[r2SCAN on HSE06 geometries] diamond (C), (H_i–V_C) defect complex, charge -1, spin 1, about C3v symmetry, nucleus: C with 3 C at 1.49 to 1.50 Å, with the most spin, mean of 3 alike (remark: in a test radical the isotropic part was over 25% off the all-electron value): ¹³C Fermi contact term a = 127 MHz, axial component b of the carbon-13 hyperfine tensor (A∥ = a + 2b) = 28.5 MHz